SF6/α-Al2O3(0001) adsorption system, fluorinated surface with 15.3 bridging fluorine atoms/nm², 0.73 intact molecules per nm² by r2SCAN+rVV10 (remark: not checked against measurements) -> adsorption energy, negative when adsorption is favourable -0.24 eV
pair of neutral N and Cd atoms in vacuum, lowest electronic state found, classical scattering, repulsive part of the potential, N projectile on a stationary Cd target, lab-frame energy by scalar-relativistic r2SCAN (remark: not checked against measurements) -> nuclear stopping cross section per target atom at a projectile energy of 112 eV 60.7 eV Å², nuclear stopping cross section per target atom at a projectile energy of 337 eV 106 eV Å², nuclear stopping cross section per target atom at a projectile energy of 1125 eV 177 eV Å², nuclear stopping cross section per target atom at a projectile energy of 3374 eV 237 eV Å²